First-principles data

Formula; Space group; System; Functional; Remark; Result
MoSeTe; Pnma, No. 62; two-dimensional crystal, 1 layer; HSE06; -; EA 3.7 eV
ordered Ba0.5Sr0.5Si2; P2/m, No. 10; La_Ba center, 1 in 4; PET-OMAD-S (machine-learned potential); -; substitutional energy -0.3 eV
lacunar spinel V4GaS8 (001); F-43m, No. 216; 9.6 Å film; r²SCAN; doubtful: it includes the strain energy of another functional's geometry; specific surface energy 0.4 J m-2
TaHfCo3Ga; P-6m2, No. 187; -; PBE; -; volume per atom 14 A^3/atom
SnSi3SSe7; P1, No. 1; -; PBE; -; ΔE_f -0.4 eV per atom
PdNiGeSi (100); Pmn21, No. 31; 5.1 Å film; PBE; -; specific surface energy 1.2 J m-2
Pd5GaAs; P4/mmm, No. 123; Ge_Ga center, 1 in 4; PBEsol; -; substitutional energy 0.6 eV
InGaAlBSb4 (010); Cm, No. 8; 10.7 Å film; r²SCAN; -; ionisation energy 4.9 eV